PBE+D3(BJ) gives NbMoS2Se2 (P3m1, No. 156) (-1.2% biaxial strain in the (0001) plane) an ε_zz (z normal to the (0001) plane) of 0.456 %.